Simulation summary

We ran HSE06 on oxygen vacancy near the a-HfO2/a-InGa3Zn2O8 interface (1.7 Å from interface 2 in a-InGa3Zn2O8, coordinated by 2 Ga, 1 In and 1 Zn) (remark: one site in one model; shallow levels aren't counted; a nearby site is lower; a lower state of another sort isn't counted; a lower structure may be missing) and found that its thermodynamically stable charge state for all Fermi levels in the gap of amorphous InGa3Zn2O8 is 2 e.